Relaxed structures from a DFT study of Ru at the coherent interface of Cu(111) with two sheets of h-BN

They can include metastable forms and reference structures, such as a clean host or a free molecule. Learned potentials proposed many of the starting structures, and made any amorphous part.

A periodic cell (B24Cu83N24Ru), relaxed in r2SCAN+rVV10 with the first 36 atoms held:
132
Lattice="7.5523 4.3603 0 -7.5523 4.3603 0 -1.2587 0.7267 21.7757" pbc="T T T"
B -1.233 2.163 15.722
B 1.284 2.163 15.722
N -2.492 2.89 15.715
N 0.026 2.89 15.715
N 2.543 2.89 15.715
B -5.009 4.343 15.722
B -2.492 4.343 15.722
B 0.026 4.343 15.722
B 2.543 4.343 15.722
B 5.06 4.344 15.722
N -6.268 5.07 15.715
N -3.751 5.07 15.715
N -1.233 5.07 15.715
N 1.284 5.07 15.715
N 3.802 5.07 15.715
N 6.319 5.07 15.715
B -3.751 6.523 15.722
B -1.233 6.523 15.722
B 1.284 6.523 15.722
B 3.802 6.523 15.722
N -2.491 7.25 15.715
N 0.026 7.25 15.715
N 2.543 7.25 15.715
B 0.026 8.704 15.722
Cu -2.492 2.89 18.837
Cu 0.026 2.89 18.837
Cu 2.543 2.89 18.837
Cu -6.268 5.07 18.837
Cu -3.751 5.07 18.837
Cu -1.233 5.07 18.837
Cu 1.284 5.07 18.837
Cu 3.802 5.07 18.837
Cu 6.319 5.07 18.837
Cu -2.491 7.25 18.837
Cu 0.026 7.25 18.837
Cu 2.543 7.25 18.837
Cu -2.496 2.892 1.143
Cu 0.02 2.893 1.145
Cu 2.538 2.892 1.147
Cu -6.275 5.074 1.145
Cu -3.755 5.072 1.144
Cu -1.238 5.072 1.144
Cu 1.281 5.073 1.145
Cu 3.798 5.073 1.144
Cu 6.314 5.073 1.145
Cu -2.496 7.251 1.145
Cu 0.021 7.253 1.147
Cu 2.539 7.253 1.144
Cu -1.239 2.167 3.201
Cu 1.277 2.168 3.201
Cu -5.018 4.348 3.197
Cu -2.497 4.346 3.2
Cu 0.023 4.348 3.199
Cu 2.541 4.347 3.202
Cu 5.056 4.343 3.199
Cu -3.756 6.523 3.203
Cu -1.238 6.523 3.202
Cu 1.282 6.529 3.203
Cu 3.797 6.527 3.2
Cu 0.017 8.708 3.201
Cu -3.763 3.624 5.249
Cu 0.019 1.44 5.26
Cu -1.232 3.623 5.253
Cu 1.283 3.623 5.255
Cu 3.797 3.615 5.255
Cu -5.02 5.802 5.255
Cu -2.498 5.799 5.26
Cu 0.025 5.802 5.255
Cu 2.539 5.801 5.26
Cu 5.055 5.793 5.253
Cu -1.24 7.975 5.255
Cu 1.274 7.984 5.255
Cu 0.048 2.891 7.312
Cu 2.536 2.893 7.302
Cu -6.275 5.074 7.307
Cu -3.77 5.099 7.311
Cu -1.227 5.099 7.312
Cu 1.278 5.074 7.307
Cu 3.78 5.051 7.312
Cu 6.33 5.05 7.312
Cu -2.498 7.253 7.307
Cu 0.019 7.254 7.302
Cu 2.508 7.253 7.311
Ru -2.498 2.894 7.371
Cu 1.293 2.156 9.346
Cu -7.516 4.339 9.345
Cu -5.018 4.349 9.344
Cu 0.025 4.348 9.341
Cu 2.523 4.34 9.344
Cu 5.056 4.342 9.341
Cu -3.754 6.543 9.345
Cu -1.24 6.542 9.344
Cu 1.266 6.517 9.344
Cu -1.211 2.15 9.398
Cu -2.498 4.377 9.395
Cu 3.769 6.513 9.395
N -1.233 2.164 12.442
B -2.492 2.891 12.433
N -2.492 4.344 12.443
N 3.801 6.524 12.443
N 1.284 2.164 12.474
B 0.027 2.891 12.451
B 2.543 2.89 12.467
N -5.01 4.344 12.462
N 0.025 4.344 12.461
N 2.542 4.344 12.474
N 5.06 4.344 12.461
B -6.269 5.071 12.462
B -3.752 5.072 12.452
B -1.233 5.072 12.451
B 1.284 5.071 12.461
B 3.801 5.069 12.451
B 6.319 5.069 12.451
N -3.751 6.524 12.475
N -1.234 6.524 12.474
N 1.283 6.524 12.475
B -2.492 7.25 12.461
B 0.025 7.251 12.467
B 2.541 7.251 12.452
N 0.025 8.704 12.474
Cu -1.233 2.163 20.869
Cu 1.284 2.163 20.87
Cu -5.008 4.343 20.869
Cu -2.492 4.343 20.87
Cu 0.025 4.343 20.871
Cu 2.542 4.343 20.87
Cu 5.061 4.344 20.871
Cu -3.751 6.524 20.869
Cu -1.233 6.524 20.87
Cu 1.284 6.524 20.869
Cu 3.802 6.524 20.87
Cu 0.026 8.704 20.87

A periodic cell (B24Cu83N24Ru), relaxed in r2SCAN+rVV10 with the first 36 atoms held:
132
Lattice="7.5523 4.3603 0 -7.5523 4.3603 0 -1.2587 0.7267 21.7757" pbc="T T T"
B -1.233 2.163 15.722
B 1.284 2.163 15.722
N -2.492 2.89 15.715
N 0.026 2.89 15.715
N 2.543 2.89 15.715
B -5.009 4.343 15.722
B -2.492 4.343 15.722
B 0.026 4.343 15.722
B 2.543 4.343 15.722
B 5.06 4.344 15.722
N -6.268 5.07 15.715
N -3.751 5.07 15.715
N -1.233 5.07 15.715
N 1.284 5.07 15.715
N 3.802 5.07 15.715
N 6.319 5.07 15.715
B -3.751 6.523 15.722
B -1.233 6.523 15.722
B 1.284 6.523 15.722
B 3.802 6.523 15.722
N -2.491 7.25 15.715
N 0.026 7.25 15.715
N 2.543 7.25 15.715
B 0.026 8.704 15.722
Cu -2.492 2.89 18.837
Cu 0.026 2.89 18.837
Cu 2.543 2.89 18.837
Cu -6.268 5.07 18.837
Cu -3.751 5.07 18.837
Cu -1.233 5.07 18.837
Cu 1.284 5.07 18.837
Cu 3.802 5.07 18.837
Cu 6.319 5.07 18.837
Cu -2.491 7.25 18.837
Cu 0.026 7.25 18.837
Cu 2.543 7.25 18.837
Cu -2.498 2.892 1.151
Cu 0.021 2.892 1.151
Cu 2.537 2.891 1.151
Cu -6.274 5.072 1.151
Cu -3.755 5.072 1.153
Cu -1.239 5.07 1.151
Cu 1.277 5.072 1.151
Cu 3.798 5.072 1.151
Cu 6.314 5.07 1.151
Cu -2.498 7.253 1.151
Cu 0.02 7.252 1.151
Cu 2.538 7.251 1.153
Cu -1.238 2.164 3.208
Cu 1.279 2.165 3.211
Cu -5.015 4.344 3.208
Cu -2.496 4.344 3.211
Cu 0.02 4.344 3.214
Cu 2.538 4.345 3.208
Cu 5.055 4.344 3.214
Cu -3.755 6.526 3.21
Cu -1.239 6.524 3.208
Cu 1.278 6.523 3.21
Cu 3.797 6.523 3.211
Cu 0.02 8.704 3.211
Cu 0.023 1.435 5.273
Cu -3.757 3.618 5.267
Cu -1.242 3.617 5.271
Cu 1.279 3.616 5.271
Cu 3.792 3.618 5.271
Cu -5.016 5.798 5.266
Cu -2.503 5.797 5.274
Cu 0.018 5.8 5.271
Cu 2.535 5.803 5.274
Cu 5.054 5.8 5.271
Cu -1.238 7.978 5.271
Cu 1.278 7.978 5.266
Cu -5.017 2.905 7.336
Cu -2.503 2.893 7.325
Cu 0.021 2.888 7.319
Cu 2.534 2.888 7.323
Cu -6.265 5.066 7.335
Cu -3.77 5.065 7.336
Cu -1.246 5.071 7.319
Cu 1.277 5.077 7.318
Cu 3.792 5.077 7.319
Cu 6.316 5.071 7.319
Cu -2.504 7.248 7.318
Cu 0.02 7.254 7.323
Cu 0.021 4.344 9.338
Cu 5.055 4.343 9.338
Cu -1.244 2.167 9.352
Cu 1.264 2.181 9.375
Cu -2.475 4.346 9.375
Cu 2.537 4.339 9.35
Cu -3.743 6.542 9.373
Cu -1.234 6.527 9.35
Cu 1.27 6.505 9.373
Cu 3.805 6.504 9.374
Cu -0.002 8.709 9.375
Ru -5.015 4.344 9.492
N -5.013 4.344 12.159
B -6.279 5.075 12.281
B -3.747 5.075 12.28
B 2.54 7.243 12.28
N -1.236 2.164 12.43
N 1.281 2.165 12.394
B -2.495 2.891 12.399
B 0.023 2.891 12.426
B 2.539 2.891 12.398
N -2.495 4.344 12.393
N 2.539 4.345 12.428
B -1.237 5.07 12.425
B 1.28 5.071 12.425
B 3.799 5.071 12.425
B 6.316 5.07 12.426
N -3.754 6.525 12.393
N -1.237 6.524 12.428
N 1.28 6.524 12.393
N 3.799 6.524 12.393
B -2.496 7.252 12.425
B 0.022 7.251 12.398
N 0.021 8.704 12.394
N 0.022 4.344 12.453
N 5.057 4.344 12.453
Cu -1.233 2.162 20.873
Cu 1.285 2.163 20.874
Cu -5.009 4.342 20.874
Cu -2.491 4.343 20.873
Cu 0.026 4.342 20.873
Cu 2.543 4.342 20.873
Cu 5.061 4.342 20.873
Cu -3.751 6.523 20.873
Cu -1.233 6.523 20.873
Cu 1.284 6.523 20.874
Cu 3.802 6.522 20.873
Cu 0.025 8.702 20.874

A periodic cell (B24Cu84N24Ru), relaxed in r2SCAN+rVV10 with the first 36 atoms held:
133
Lattice="7.5523 4.3603 0 -7.5523 4.3603 0 -1.2587 0.7267 21.7757" pbc="T T T"
B -1.233 2.163 15.722
B 1.284 2.163 15.722
N -2.492 2.89 15.715
N 0.026 2.89 15.715
N 2.543 2.89 15.715
B -5.009 4.343 15.722
B -2.492 4.343 15.722
B 0.026 4.343 15.722
B 2.543 4.343 15.722
B 5.06 4.344 15.722
N -6.268 5.07 15.715
N -3.751 5.07 15.715
N -1.233 5.07 15.715
N 1.284 5.07 15.715
N 3.802 5.07 15.715
N 6.319 5.07 15.715
B -3.751 6.523 15.722
B -1.233 6.523 15.722
B 1.284 6.523 15.722
B 3.802 6.523 15.722
N -2.491 7.25 15.715
N 0.026 7.25 15.715
N 2.543 7.25 15.715
B 0.026 8.704 15.722
Cu -2.492 2.89 18.837
Cu 0.026 2.89 18.837
Cu 2.543 2.89 18.837
Cu -6.268 5.07 18.837
Cu -3.751 5.07 18.837
Cu -1.233 5.07 18.837
Cu 1.284 5.07 18.837
Cu 3.802 5.07 18.837
Cu 6.319 5.07 18.837
Cu -2.491 7.25 18.837
Cu 0.026 7.25 18.837
Cu 2.543 7.25 18.837
Cu -2.496 2.897 1.113
Cu 0.021 2.893 1.109
Cu 2.534 2.89 1.113
Cu -6.278 5.071 1.11
Cu -3.756 5.072 1.109
Cu -1.24 5.077 1.11
Cu 1.277 5.074 1.105
Cu 3.792 5.075 1.104
Cu 6.311 5.076 1.111
Cu -2.501 7.253 1.111
Cu 0.015 7.256 1.111
Cu 2.535 7.254 1.105
Cu -3.758 2.171 3.138
Cu -5.018 4.343 3.143
Cu 0.02 4.349 3.143
Cu 2.532 4.344 3.138
Cu 5.046 4.351 3.141
Cu 1.27 6.531 3.139
Cu -1.235 2.169 3.152
Cu 1.273 2.157 3.155
Cu -2.493 4.355 3.155
Cu -3.758 6.52 3.152
Cu -1.248 6.532 3.157
Cu 0.01 8.711 3.157
Cu -2.496 1.449 5.171
Cu 0.011 1.442 5.221
Cu -3.749 3.627 5.172
Cu -1.225 3.63 5.189
Cu 1.275 3.609 5.172
Cu 3.788 3.612 5.171
Cu -5.018 5.781 5.189
Cu -2.505 5.805 5.221
Cu 0.007 5.807 5.179
Cu 2.531 5.803 5.155
Cu -1.268 7.996 5.196
Cu 1.266 7.986 5.179
Cu -5.006 2.9 7.177
Cu -2.471 2.915 7.184
Cu 2.53 2.857 7.183
Cu 1.276 5.06 7.177
Cu 3.792 5.075 7.159
Cu -1.275 0.748 7.272
Cu 0.03 2.903 7.252
Cu -6.275 5.088 7.255
Cu -3.76 5.058 7.252
Cu -1.253 5.065 7.255
Cu -2.547 7.265 7.273
Ru 0 7.264 7.296
Cu -3.69 2.231 9.105
Cu 2.514 4.255 9.104
Cu 1.265 2.149 9.288
Cu -1.223 2.196 9.291
Cu -5.02 4.335 9.282
Cu -7.557 4.369 9.341
Cu -2.49 4.365 9.288
Cu 0.027 4.355 9.282
Cu 4.995 4.38 9.311
Cu -3.775 6.497 9.291
Cu -1.272 6.535 9.342
Cu 1.321 6.501 9.266
Cu 2.888 5.595 10.893
B -1.212 0.702 12.599
N -1.218 2.155 12.588
N 1.301 2.157 12.572
B -2.466 2.887 12.613
B 0.041 2.881 12.569
B 2.559 2.871 12.613
N -7.509 4.336 12.569
N -4.994 4.339 12.608
N -2.477 4.334 12.572
N 0.038 4.334 12.608
B -6.252 5.064 12.563
B -3.734 5.063 12.569
B -1.219 5.061 12.563
N -3.735 6.516 12.588
N -1.217 6.514 12.569
B -2.474 7.237 12.599
B 0.035 7.246 12.601
B -5.001 2.898 12.69
N 2.559 4.335 12.719
N 5.089 4.328 12.684
B 1.283 5.061 12.689
N 1.294 6.519 12.707
N 3.818 6.515 12.719
B 3.842 5.048 12.76
Cu 1.283 6.524 20.849
Cu -1.235 2.164 20.852
Cu 1.282 2.163 20.853
Cu -5.01 4.343 20.852
Cu -2.493 4.345 20.853
Cu 0.025 4.344 20.852
Cu 2.541 4.343 20.853
Cu 5.059 4.344 20.853
Cu -3.753 6.525 20.852
Cu -1.234 6.526 20.852
Cu 3.801 6.525 20.853
Cu 0.022 8.703 20.852

A periodic cell (B24Cu84N24Ru, net moment 0.4 μB), relaxed in r2SCAN+rVV10 with the first 36 atoms held:
133
Lattice="7.5523 4.3603 0 -7.5523 4.3603 0 -1.2587 0.7267 21.7757" pbc="T T T"
B -1.233 2.163 15.722
B 1.284 2.163 15.722
N -2.492 2.89 15.715
N 0.026 2.89 15.715
N 2.543 2.89 15.715
B -5.009 4.343 15.722
B -2.492 4.343 15.722
B 0.026 4.343 15.722
B 2.543 4.343 15.722
B 5.06 4.344 15.722
N -6.268 5.07 15.715
N -3.751 5.07 15.715
N -1.233 5.07 15.715
N 1.284 5.07 15.715
N 3.802 5.07 15.715
N 6.319 5.07 15.715
B -3.751 6.523 15.722
B -1.233 6.523 15.722
B 1.284 6.523 15.722
B 3.802 6.523 15.722
N -2.491 7.25 15.715
N 0.026 7.25 15.715
N 2.543 7.25 15.715
B 0.026 8.704 15.722
Cu -2.492 2.89 18.837
Cu 0.026 2.89 18.837
Cu 2.543 2.89 18.837
Cu -6.268 5.07 18.837
Cu -3.751 5.07 18.837
Cu -1.233 5.07 18.837
Cu 1.284 5.07 18.837
Cu 3.802 5.07 18.837
Cu 6.319 5.07 18.837
Cu -2.491 7.25 18.837
Cu 0.026 7.25 18.837
Cu 2.543 7.25 18.837
Cu -2.502 2.898 1.11
Cu 0.015 2.893 1.109
Cu 2.535 2.895 1.109
Cu -6.276 5.076 1.102
Cu -3.756 5.078 1.109
Cu -1.241 5.076 1.109
Cu 1.275 5.072 1.109
Cu 3.79 5.075 1.11
Cu 6.306 5.078 1.109
Cu -2.5 7.259 1.109
Cu 0.017 7.255 1.102
Cu 2.533 7.257 1.103
Cu 1.275 2.166 3.139
Cu -5.014 4.353 3.136
Cu -1.239 6.531 3.139
Cu 1.275 6.524 3.136
Cu 3.785 6.534 3.143
Cu 0.012 8.713 3.13
Cu -1.252 2.175 3.152
Cu 0.014 4.341 3.151
Cu 2.532 4.342 3.153
Cu -2.496 4.355 3.153
Cu 5.042 4.354 3.152
Cu -3.753 6.536 3.151
Cu 1.273 7.985 5.144
Cu 0.001 1.448 5.165
Cu -3.758 3.633 5.179
Cu -1.25 3.624 5.218
Cu 1.268 3.598 5.191
Cu 3.787 3.629 5.218
Cu -5.013 5.808 5.173
Cu -2.483 5.822 5.19
Cu 0.015 5.795 5.173
Cu 2.526 5.796 5.179
Cu 5.026 5.818 5.195
Cu -1.255 7.994 5.165
Cu 1.267 5.026 7.187
Cu -6.29 5.089 7.159
Cu -3.719 5.109 7.186
Cu 6.269 5.1 7.19
Cu 0 7.261 7.16
Cu 2.523 7.263 7.175
Cu -2.529 2.911 7.266
Cu -0.004 2.875 7.254
Cu 2.531 2.878 7.254
Cu -1.228 5.088 7.254
Cu 3.766 5.094 7.266
Cu -2.492 7.285 7.254
Cu -4.946 4.453 9.107
Cu 1.223 6.417 9.11
Ru 0.006 8.716 9.217
Cu -1.289 2.175 9.307
Cu 1.275 2.18 9.305
Cu -0.005 4.307 9.288
Cu 2.522 4.336 9.282
Cu -2.494 4.367 9.281
Cu 5.023 4.388 9.307
Cu -1.251 6.525 9.305
Cu -3.733 6.571 9.288
Cu 3.72 6.572 9.313
Cu -5.904 3.413 10.888
N -1.211 2.15 12.593
N 1.305 2.153 12.615
B -2.465 2.875 12.613
B 0.045 2.876 12.572
B 2.564 2.876 12.572
N -2.472 4.328 12.59
N 0.047 4.33 12.568
N 2.564 4.329 12.59
N 5.08 4.327 12.593
B 1.305 5.045 12.613
B -3.72 5.061 12.612
B -1.213 5.055 12.572
B 3.826 5.05 12.613
B 6.332 5.06 12.608
N -3.731 6.508 12.568
N -1.216 6.507 12.614
B -2.472 7.236 12.572
N -4.988 4.328 12.719
B -6.255 5.071 12.684
N 1.306 6.508 12.719
N 3.835 6.502 12.694
B 0.029 7.234 12.684
N 0.04 8.692 12.697
B 2.588 7.221 12.765
Cu 0.024 8.705 20.847
Cu -1.236 2.165 20.85
Cu 1.283 2.165 20.85
Cu -5.01 4.346 20.851
Cu -2.494 4.345 20.852
Cu 0.024 4.343 20.852
Cu 2.541 4.345 20.852
Cu 5.058 4.345 20.85
Cu -3.751 6.526 20.852
Cu -1.235 6.524 20.85
Cu 1.282 6.524 20.852
Cu 3.799 6.525 20.852

A slab (B24Cu83N24Ru), relaxed in r2SCAN+rVV10 with the first 36 atoms held:
132
Lattice="7.5523 4.3603 0 -7.5523 4.3603 0 0 0 31.69" pbc="T T F"
B -1.234 2.165 9.799
B 1.283 2.165 9.799
N -2.493 2.891 9.792
N 0.024 2.891 9.792
N 2.542 2.891 9.792
B -5.011 4.345 9.799
B -2.493 4.345 9.799
B 0.024 4.345 9.799
B 2.542 4.345 9.799
B 5.059 4.345 9.799
N -6.269 5.071 9.792
N -3.752 5.072 9.792
N -1.234 5.072 9.792
N 1.283 5.072 9.792
N 3.801 5.072 9.792
N 6.318 5.072 9.792
B -3.752 6.525 9.799
B -1.234 6.525 9.799
B 1.283 6.525 9.799
B 3.801 6.525 9.799
N -2.493 7.251 9.792
N 0.024 7.252 9.792
N 2.542 7.252 9.792
B 0.024 8.705 9.799
Cu -2.493 2.891 12.914
Cu 0.024 2.891 12.914
Cu 2.542 2.891 12.914
Cu -6.269 5.071 12.914
Cu -3.752 5.072 12.914
Cu -1.234 5.072 12.914
Cu 1.283 5.072 12.914
Cu 3.801 5.072 12.914
Cu 6.318 5.072 12.914
Cu -2.493 7.251 12.914
Cu 0.024 7.252 12.914
Cu 2.542 7.252 12.914
B -1.234 0.712 6.505
N -3.751 2.165 6.503
N -1.234 2.166 6.502
N 1.284 2.165 6.503
B -5.01 2.892 6.505
B -2.492 2.892 6.505
B 0.025 2.892 6.505
B 2.543 2.892 6.505
N -7.527 4.346 6.503
N -5.01 4.346 6.503
N -2.492 4.346 6.503
N 0.025 4.346 6.503
N 2.542 4.346 6.503
N 5.06 4.346 6.503
B -6.269 5.072 6.505
B -3.751 5.072 6.505
B -1.234 5.072 6.505
B 1.284 5.072 6.505
B 3.801 5.072 6.505
N -3.751 6.526 6.503
N -1.234 6.526 6.503
N 1.284 6.526 6.502
B -2.492 7.253 6.505
B 0.025 7.253 6.505
Cu -1.236 2.164 14.947
Cu 1.282 2.165 14.948
Cu -5.012 4.344 14.947
Cu -2.495 4.344 14.947
Cu 0.023 4.345 14.948
Cu 2.54 4.345 14.948
Cu 5.059 4.344 14.948
Cu -3.753 6.524 14.947
Cu -1.235 6.524 14.948
Cu 1.282 6.525 14.947
Cu 3.799 6.525 14.947
Cu 0.023 8.704 14.949
Cu -2.491 1.44 16.997
Cu 0.025 1.44 16.999
Cu -6.266 3.62 16.999
Cu -3.749 3.62 16.997
Cu -1.232 3.62 16.998
Cu 1.285 3.62 17.001
Cu 3.803 3.618 16.999
Cu -5.008 5.8 16.997
Cu -2.49 5.8 16.998
Cu 0.029 5.801 16.999
Cu 2.545 5.8 16.999
Cu -1.232 7.98 17.001
Cu -1.235 0.714 19.057
Cu -5.007 2.893 19.055
Cu -2.491 2.893 19.053
Cu 0.024 2.896 19.058
Cu 2.544 2.889 19.057
Cu -6.27 5.075 19.053
Cu -3.749 5.073 19.053
Cu -1.228 5.075 19.051
Cu 1.289 5.075 19.056
Cu 3.803 5.069 19.053
Cu -2.49 7.249 19.058
Cu 0.03 7.256 19.056
Cu -1.233 2.168 21.116
Cu 1.28 2.169 21.111
Cu 2.546 4.341 21.111
Cu 5.061 4.341 21.112
Cu -7.53 4.351 21.111
Cu -5.015 4.351 21.105
Cu -2.483 4.351 21.101
Cu 0.032 4.351 21.111
Cu -3.749 6.525 21.115
Cu -1.225 6.529 21.111
Cu 1.287 6.528 21.115
Cu 3.803 6.518 21.105
Cu 0.024 1.442 23.166
Cu 2.53 1.465 23.169
Ru -3.749 3.62 23.217
Cu -1.202 3.621 23.168
Cu 1.285 3.62 23.162
Cu 3.803 3.616 23.166
Cu -2.475 5.825 23.168
Cu 0.03 5.802 23.166
Cu 2.529 5.775 23.169
Cu 5.076 5.775 23.169
Cu -1.231 7.98 23.162
Cu 1.256 7.979 23.169
Cu -1.219 0.707 25.211
Cu -2.464 2.878 25.245
Cu 0.038 2.882 25.212
Cu 2.545 2.907 25.211
Cu -6.273 5.074 25.204
Cu -3.749 5.104 25.245
Cu -1.229 5.075 25.208
Cu 1.268 5.066 25.213
Cu 3.801 5.067 25.204
Cu 0.012 7.242 25.213
Cu 2.514 7.236 25.246
Cu -2.495 7.268 25.212

A slab (B24Cu83N24Ru, net moment 0.8 μB), relaxed in r2SCAN+rVV10 with the first 36 atoms held:
132
Lattice="7.5523 4.3603 0 -7.5523 4.3603 0 0 0 31.69" pbc="T T F"
B -1.234 2.165 9.799
B 1.283 2.165 9.799
N -2.493 2.891 9.792
N 0.024 2.891 9.792
N 2.542 2.891 9.792
B -5.011 4.345 9.799
B -2.493 4.345 9.799
B 0.024 4.345 9.799
B 2.542 4.345 9.799
B 5.059 4.345 9.799
N -6.269 5.071 9.792
N -3.752 5.072 9.792
N -1.234 5.072 9.792
N 1.283 5.072 9.792
N 3.801 5.072 9.792
N 6.318 5.072 9.792
B -3.752 6.525 9.799
B -1.234 6.525 9.799
B 1.283 6.525 9.799
B 3.801 6.525 9.799
N -2.493 7.251 9.792
N 0.024 7.252 9.792
N 2.542 7.252 9.792
B 0.024 8.705 9.799
Cu -2.493 2.891 12.914
Cu 0.024 2.891 12.914
Cu 2.542 2.891 12.914
Cu -6.269 5.071 12.914
Cu -3.752 5.072 12.914
Cu -1.234 5.072 12.914
Cu 1.283 5.072 12.914
Cu 3.801 5.072 12.914
Cu 6.318 5.072 12.914
Cu -2.493 7.251 12.914
Cu 0.024 7.252 12.914
Cu 2.542 7.252 12.914
N -1.236 2.165 6.5
N 1.281 2.165 6.5
B -2.495 2.891 6.503
B 0.022 2.891 6.503
B 2.54 2.891 6.503
N -5.013 4.345 6.5
N -2.495 4.345 6.5
N 0.022 4.345 6.5
N 2.54 4.345 6.5
N 5.057 4.345 6.5
B -6.271 5.072 6.503
B -3.754 5.072 6.503
B -1.236 5.072 6.503
B 1.281 5.072 6.503
B 3.798 5.072 6.503
B 6.316 5.071 6.503
N -3.754 6.525 6.5
N -1.236 6.525 6.5
N 1.281 6.525 6.5
N 3.798 6.525 6.5
B -2.495 7.252 6.503
B 0.022 7.252 6.503
B 2.54 7.252 6.503
N 0.022 8.705 6.5
Cu -1.236 2.164 14.947
Cu 1.282 2.165 14.946
Cu -5.011 4.344 14.947
Cu -2.494 4.345 14.947
Cu 0.023 4.344 14.948
Cu 2.541 4.344 14.947
Cu 5.058 4.345 14.947
Cu -3.753 6.525 14.947
Cu -1.235 6.524 14.947
Cu 1.282 6.525 14.947
Cu 3.799 6.525 14.948
Cu 0.023 8.705 14.946
Cu -2.49 1.44 16.999
Cu 0.027 1.441 16.997
Cu -6.265 3.619 16.997
Cu -3.749 3.621 16.998
Cu -1.231 3.621 16.999
Cu 1.287 3.619 16.998
Cu 3.804 3.621 16.999
Cu -5.005 5.801 16.997
Cu -2.489 5.8 16.999
Cu 0.028 5.801 16.999
Cu 2.546 5.8 16.999
Cu -1.229 7.982 16.998
Cu -6.266 5.074 19.047
Cu -1.234 0.715 19.054
Cu -2.493 2.895 19.054
Cu 0.025 2.895 19.053
Cu 2.547 2.894 19.053
Cu -3.747 5.075 19.053
Cu -1.232 5.073 19.059
Cu 1.286 5.07 19.054
Cu 3.803 5.073 19.059
Cu -2.487 7.256 19.054
Cu 0.028 7.251 19.054
Cu 2.544 7.251 19.053
Cu -3.75 2.169 21.118
Cu -1.235 2.171 21.11
Cu 1.287 2.17 21.099
Cu -7.526 4.346 21.099
Cu -5.004 4.346 21.099
Cu 0.029 4.344 21.118
Cu 2.547 4.343 21.117
Cu 5.067 4.35 21.118
Cu -2.492 4.35 21.117
Cu -3.742 6.531 21.11
Cu -1.227 6.53 21.118
Cu 1.288 6.522 21.11
Cu 0.021 1.445 23.14
Cu -4.996 5.807 23.14
Cu 1.288 7.973 23.14
Cu -2.491 1.444 23.17
Cu -3.753 3.626 23.172
Cu -1.233 3.622 23.169
Cu 1.289 3.614 23.172
Cu 3.81 3.622 23.17
Cu -2.485 5.805 23.17
Cu 0.031 5.798 23.17
Cu 2.546 5.798 23.169
Cu -1.223 7.985 23.174
Cu -2.496 2.898 25.213
Cu 0.013 2.907 25.226
Cu 2.562 2.907 25.23
Ru -6.265 5.074 25.194
Cu -3.729 5.082 25.23
Cu -1.231 5.073 25.205
Cu 1.287 5.066 25.213
Cu 3.803 5.074 25.205
Cu 6.302 5.079 25.23
Cu 0.022 7.234 25.23
Cu 2.549 7.235 25.226
Cu -2.483 7.258 25.215
